crystal, system, functional, remark, result
amorphous form of In₂O₃, "In atom (bonded to 5 O; 2.10 Å from the defect) at an O vacancy (charge +2; the missing O was bonded to 3 In; nearest metals In at 2.0 Å, In at 2.1 Å, In at 2.2 Å, In at 3.4 Å and In at 3.6 Å)", r2SCAN meta-GGA, "not checked against measurements; a learned potential made the glass; without the cell's charged background, about 0.2 eV higher per unit of positive charge; with the core hole its sign may differ", "In 1s binding energy shift without final-state effects, relative to the In average in the defect-free film 0.17 eV; In 1s binding energy shift in the initial-state approximation, relative to the same atom without the defect 0.29 eV"
reaction in which the F⁻ anion splits the Si–O bond of SiF₃–OGa(OH)₂(H₂O) (a cluster model of gallium silicate) in water, "plus 3 explicit H2O, etchant conc. 1 M, proceeding associatively", ωB97M-V/SMD//B3LYP-D4, "this method missed its lab check; includes the metal's uptake of water; the metal may hold too few waters; forms with a further bridge, which can be much lower, were left out", "free energy of the pre-reaction complex with respect to the isolated reactants at 25 °C -8.2 kJ/mol; ΔG‡(TS1) vs. separated reactants (Si–F formation, 25 °C) 4.9 kJ/mol; relative free energy ΔG of the adduct IM1 at 25 °C (separated reactants taken as zero) -33.9 kJ/mol; ΔG(separated reactants → TS2) at 25 °C (H transfer) -19.7 kJ/mol; ΔG(IM2) relative to isolated reactants (adduct, T = 25 °C) -27.9 kJ/mol; ΔG(TS3, Si–O formation) vs. separated reactants at 25 °C -10.7 kJ/mol"
polar Pca2₁ phase of Hf₀.₅Zr₀.₅O₂ with 3.12 cat.% Sc and F on 1.56% of anion sites, "unstressed, one Zr₁₆Hf₁₅ScO₆₃F SQS, uniform polarization inversion, polar → tetragonal → reversed polar", r2SCAN meta-GGA, the same calculation in r2SCAN+rVV10 missed its lab check; real films switch at far lower fields, "forward-switching intrinsic E_c, from the steepest gradient of the energy–polarization path 14.4 MV/cm; backward intrinsic coercive field (maximum-slope estimate from the switching path) 13.6 MV/cm"
B_Si at a Si dangling-bond site backed by three Si atoms near the Si(001)/HfSiO₄ interface, "0.6 Å deep in Si, interface 2, bottom Si(001)/HfSiO₄ interface", HSE06 hybrid DFT, one site in one model; this method missed its lab check, defect level (0/-1) above E_V of silicon 1.04 eV
NiCl2(10-14) with one added NiCl2 unit, "reaction Ni(C2H5)2* → Ni(C2H5)2(g) at the added Ni atom (originally bonded to 4 Cl), 1.44 nm² cell", rev-vdW-DF2//r2SCAN+rVV10, not checked against measurements, E_des of the etch product 1.53 eV
amorphous SiO₂ with a free OH density of 1.4 nm⁻², "etch step (*O)SiF3 + HF(g) + NH3(g) → *OH + NH3(g) + SiF4(g) (HF breaking the last Si-O back bond, with NH3 as the proton's relay; once the site has reacted with 2 HF), initial coordination shell of the reacting Si: 3 F at 1.56, 1.57 and 1.58 Å plus 1 O at 1.59 Å, scissile bond 1.59 Å, supercell area 1.45 nm²", rev-vdW-DF2//r2SCAN+rVV10, "r2SCAN+rVV10 missed its lab check on barriers; a barrierless path may exist; a higher saddle may lie on the way; one patch of a glass that a learned potential made; one site of one small amorphous model; the product is barely a minimum; the saddle covers only a later part of the step; the saddle covers only part of the step; the surface is metastable, as it has a lower form", "E_a,rev (from adsorbed products) 0.02 eV"
"magnesium- and silicon-codoped wurtzite AlN, with 8.33% and 8.33% of cation sites occupied, respectively", "(0001) film biaxially strained by +1%, one Al₄₀Mg₄Si₄N₄₈ SQS, P reversal in 48 f.u., lowest path found, path unconstrained", HSE06 on r2SCAN+rVV10 geometries, -, theoretical E_g (at the transition state) 4.5 eV
reaction Ru(chd)(CO)3* + O* → Ru(CO)3* + cyclo[CH(O)CH2CH2CHCHCH]* on Ru(10-11), "chd: 1,3-cyclohexadiene", harmonic transition-state theory on rev-vdW-DF2, "this method missed its lab check on barriers; only an estimate, as no saddle converged", "log10 k_fwd (s⁻¹ per site, unit coverages) at 200 °C -9.8; log10 k_fwd (s⁻¹ per site, unit coverages) at 300 °C -5.8; log10 k_fwd (s⁻¹ per site, unit coverages) at 400 °C -3.0"